Computed values

PET-OMat-S (machine-learned potential) predicts that a neutral B antisite on the Mn site in tetragonal Mg₂MnIr₅B₂ (P4/mbm, no. 127) (40-site supercell, all Δμ = 0 relative to the elemental phases) (remark: not the ground state) has an energy of formation of 0.57 eV. r2SCAN+SOC predicts that a neutral Pt vacancy (5-fold site) in tetragonal Ca₂RuPt₃Si₄ (P4̄m2, no. 115) (30-site supercell, all Δμ = 0 relative to the elemental phases) (remark: doubtful: it includes the strain energy of another functional's geometry) has an energy of formation of 3.04 eV. PBEsol predicts that a neutral Co vacancy (next to 3 Co and 7 Zn) in monoclinic CaCo₅Zn₇ (C2, no. 5) (26-site supercell, all Δμ = 0 relative to the elemental phases) has an energy of formation of 1.27 eV. r2SCAN gives a neutral Co antisite on the Ru site (site 2 of 2) in orthorhombic Ru₃Rh₂CoAl₆ (Immm, no. 71) (24-site supercell, all Δμ = 0 relative to the elemental phases) an energy of formation of 0.48 eV.